{"formula": "a single Hf adatom on monolayer 1T-ZrS2", "xc": "HSE06+D3(BJ)//r2SCAN+rVV10", "remark": "the same calculation in r2SCAN+rVV10 missed its lab check on metal adatoms", "adatom adsorption energy, E_ads = E(slab+atom) − E(slab) − E(atom) [eV]": -5.545}
{"formula": "single platinum adatom on a pseudomorphic ruthenium monolayer on platinum (111)", "xc": "PBEsol", "remark": "the same calculation in r2SCAN+rVV10 missed its lab check on metal adatoms; the added element's arrangement is assumed", "adatom adsorption energy, E_ads = E(slab+atom) − E(slab) − E(atom) [eV]": -6.595}
{"formula": "tantalum adatom on zinc (0001)", "xc": "RPBE", "remark": "the same calculation in r2SCAN+rVV10 missed its lab check on metal adatoms", "adatom adsorption energy, E_ads = E(slab+atom) − E(slab) − E(atom) [eV]": -3.605}
{"formula": "Ge_1 on clean InAs(110)", "xc": "r2SCAN+rVV10", "remark": "not checked against measurements", "adatom adsorption energy, E_ads = E(slab+atom) − E(slab) − E(atom) [eV]": -2.539}
{"formula": "single W adatom on Ru-substituted Cu(100) (Ru in 1/4 of the top layer)", "xc": "r2SCAN+rVV10", "remark": "this method missed its lab check on metal adatoms; the adatom is metastable, as it's lower once it enters or rearranges the surface; the slab's magnetism may be an artefact; the added element's arrangement is assumed", "adatom adsorption energy, E_ads = E(slab+atom) − E(slab) − E(atom) [eV]": -5.502}
{"formula": "Ge_1 on clean NiAl(110)", "xc": "RPBE", "remark": "not checked against measurements", "adatom adsorption energy, E_ads = E(slab+atom) − E(slab) − E(atom) [eV]": -3.446}
{"formula": "a single Al adatom on Ta(110) under 3% of biaxial tension", "xc": "r2SCAN+rVV10", "remark": "this method missed its lab check on metal adatoms", "adatom adsorption energy, E_ads = E(slab+atom) − E(slab) − E(atom) [eV]": -4.070}
{"formula": "one W adatom on the Mo(110) surface biaxially compressed by 3%", "xc": "PBEsol", "remark": "the same calculation in r2SCAN+rVV10 missed its lab check on metal adatoms", "adatom adsorption energy, E_ads = E(slab+atom) − E(slab) − E(atom) [eV]": -7.221}
{"formula": "one Ag adatom on the Ti(0001) surface biaxially compressed by 1.5%", "xc": "PBEsol", "remark": "the same calculation in r2SCAN+rVV10 missed its lab check on metal adatoms; the program warned about an electronic state", "adatom adsorption energy, E_ads = E(slab+atom) − E(slab) − E(atom) [eV]": -3.316}
{"formula": "individual chromium atom adsorbed on Si(111) whose outermost atoms are each terminated by one chlorine atom", "xc": "r2SCAN+rVV10", "remark": "this method missed its lab check on metal adatoms; the adatom is metastable, as it's lower once it enters or rearranges the surface", "adatom adsorption energy, E_ads = E(slab+atom) − E(slab) − E(atom) [eV]": -1.751}
{"formula": "In single adatom on wurtzite-structure ZnO (10-10), no adsorbates", "xc": "HSE06+D3(BJ)//r2SCAN+rVV10", "remark": "the same calculation in r2SCAN+rVV10 missed its lab check on metal adatoms; the program warned about an electronic state", "adatom adsorption energy, E_ads = E(slab+atom) − E(slab) − E(atom) [eV]": -2.031}
{"formula": "isolated Co adatom on 2 ML of pseudomorphic Cu on Ir(111)", "xc": "PBEsol", "remark": "the same calculation in r2SCAN+rVV10 missed its lab check on metal adatoms; the added element's arrangement is assumed", "adatom adsorption energy, E_ads = E(slab+atom) − E(slab) − E(atom) [eV]": -3.508}
{"formula": "one Al adatom on Al(111) with substitutional Zr at x = 0.25 in the first atomic layer", "xc": "r2SCAN+rVV10", "remark": "this method missed its lab check on metal adatoms; the added element's arrangement is assumed", "adatom adsorption energy, E_ads = E(slab+atom) − E(slab) − E(atom) [eV]": -2.789}
{"formula": "rhenium adatom on gold (100)", "xc": "RPBE", "remark": "the same calculation in r2SCAN+rVV10 missed its lab check on metal adatoms; the adatom is metastable, as it's lower once it enters or rearranges the surface", "adatom adsorption energy, E_ads = E(slab+atom) − E(slab) − E(atom) [eV]": -3.036}